According to PBEsol on r2SCAN+rVV10 geometries, an unsupported (100) nanosheet comprising 6 cationic layers of orthorhombic Pca21-HfO₂ (biaxially strained by +1.5%, bare surfaces, polar axis [001]) (remark: not checked against measurements; it may have no barrier to the lower form; only metastable) has a surface energy γ (mean of both faces, relative to the equally strained crystal) of 1.62 J m-2, a ΔE vs. unstrained bulk m-phase (P21/c) of 518.6 meV per cation and an absolute vacuum-level difference between the two surfaces of 0.00 eV.
At the PBEsol on r2SCAN+rVV10 geometries level, an unsupported (111) nanosheet comprising 4 cationic layers of orthorhombic Pca21-ZrO₂ (P ∥ c, F⁻(ads) on the P+ face and substitutional F_O on the P− face, 1 of each per 46 Å² cell) (remark: not checked against measurements) shows a surface energy γ (mean of both faces, relative to the crystal and free HF and H2O at 0 K) of 0.77 J m-2, an energy above the monoclinic bulk (space group P21/c), with HF and H₂O referenced to the free molecules at 0 K of 327.8 meV per cation, a bulk energy difference ΔE, parent phase minus monoclinic (P21/c) phase of 52.3 meV per cation, a total-energy change from the pristine slab per charge pair introduced at the surfaces, with HF as reactant and H₂O as product (negative = exothermic) of -2.798 eV and a vacuum level of the positively polarized surface relative to the negatively polarized surface of 0.27 eV.